Formula; Case; Method; Remark; Eb(S) at constant q = 0 (vs. free S atom, Eb > 0 means bound) [eV]
an O vacancy with added S near the interface of amorphous HfO2 on amorphous InGa3Zn2O8; 0.2 Å into the amorphous HfO2 from interface 1; HISS; "one site in one model; includes a wider rearrangement of the stack; not checked against measurements"; 4.46